DFT results

c-boron nitride, point defect Na$_{B}$, RTA at 300 K, q = +1, S = 3/2, n$_{def}$ = 1×10²⁰ cm⁻³, without phonon–carrier scattering; HSE06 (partly with r2SCAN force constants) + T-matrix and Boltzmann transport (remark: the same calculation in r2SCAN missed its lab check on dopants that give free carriers; the defect's scattering is probably a little low; leaves out scattering by the defect's spin or reorientation; from a small supercell, whose images affect the defect strongly); phonon frequency at 50% cumulative lattice thermal conductivity: 10 THz; phonon MFP at 50% thermal conductivity accumulation: 140 nm
wurtzite beryllium oxide, point defect F$_{i}$, charge state -1, free-carrier scattering neglected, defect concentration 1 × 10²⁰ cm⁻³, T = 300 K, RTA; PBEsol (partly with r2SCAN force constants) + T-matrix and Boltzmann transport (remark: the same calculation in r2SCAN missed its lab check on dopants that give free carriers; the defect's scattering is probably a little low); phonon frequency at 50% cumulative lattice thermal conductivity: 6.0 THz; phonon MFP at 50% thermal conductivity accumulation: 74 nm
3C-SiC (F-43m), Ni on C's site, neutral, 1e20 defects/cm³, 300 K, relaxation-time approximation; PBEsol (partly with r2SCAN force constants) + T-matrix and Boltzmann transport (remark: the same calculation in r2SCAN missed its lab check; may not be converged in the phonon mesh; from a small supercell, whose images affect the defect strongly; the force constants are rough); phonon frequency at 50% cumulative lattice thermal conductivity: 4.8 THz; phonon MFP at 50% thermal conductivity accumulation: 86 nm
α-alumina, point defect Hf$_{Al}$, RTA solution at 300 K, charge-neutral centers with 1 unpaired electron, N$_{def}$ = 1×10^20 cm^-3; PBEsol (partly with r2SCAN force constants) + T-matrix and Boltzmann transport (remark: the same calculation in r2SCAN missed its lab check; leaves out scattering by the defect's spin or reorientation; may not be converged in the phonon mesh; the force constants are rough; sensitive to a small gap between the defect's levels); phonon frequency at 50% cumulative lattice thermal conductivity: 5.5 THz; phonon MFP at 50% thermal conductivity accumulation: 26 nm
beta-Si3N4 (P63/m), Ga on Si's site, charge -1, no free-carrier scattering, 1e20 defects/cm³, 300 K, relaxation-time approximation; PBEsol (partly with r2SCAN force constants) + T-matrix and Boltzmann transport (remark: the same calculation in r2SCAN missed its lab check on dopants that give free carriers; the defect's scattering is probably a little low; this method makes the pure crystal's conductivity far too high); phonon frequency at 50% cumulative lattice thermal conductivity: 3.1 THz; phonon MFP at 50% thermal conductivity accumulation: 270 nm
aluminum nitride, point defect Cl$_{N}$, RTA at T = 300 K, 1×10²⁰ cm⁻³ neutral defects, Cl displaced from the lattice site after relaxation; HSE06 (partly with r2SCAN force constants) + T-matrix and Boltzmann transport (remark: the same calculation in r2SCAN missed its lab check; the change in the bonds probably reaches beyond the atoms calculated); phonon frequency at 50% cumulative lattice thermal conductivity: 5.4 THz; phonon MFP at 50% thermal conductivity accumulation: 52 nm
c-boron phosphide, point defect W$_{B}$, charge state -1, free-carrier scattering neglected, defect concentration 1 × 10²⁰ cm⁻³, T = 300 K, RTA; PBEsol (partly with r2SCAN force constants) + T-matrix and Boltzmann transport (remark: the same calculation in r2SCAN missed its lab check on dopants that give free carriers; from a small supercell, whose images affect the defect strongly); phonon frequency at 50% cumulative lattice thermal conductivity: 6.0 THz; phonon MFP at 50% thermal conductivity accumulation: 78 nm
cubic diamond (carbon), point defect In$_{C}$, RTA at 300 K, q = +1, S = 2/2, n$_{def}$ = 1×10²⁰ cm⁻³, without phonon–carrier scattering; PBEsol (partly with r2SCAN force constants) + T-matrix and Boltzmann transport (remark: the same calculation in r2SCAN missed its lab check on dopants that give free carriers; leaves out scattering by the defect's spin or reorientation; rough, as its spin state depends on the k-points); phonon frequency at 50% cumulative lattice thermal conductivity: 12 THz; phonon MFP at 50% thermal conductivity accumulation: 96 nm